| crystal | space group | method | estimated energy of Ce³⁺'s 5d-4f emission [eV] |
|---|---|---|---|
| Sr4LiB3N6 | Im-3m, cubic | an estimate of Ce³⁺'s light (r2SCAN+U ΔSCF and a learned potential's force constants, scaled to measurement) | 2.40 |
| YAl2BO6 | P21/c | an estimate of Ce³⁺'s light (r2SCAN+U ΔSCF and a learned potential's force constants, scaled to measurement) | 2.95 |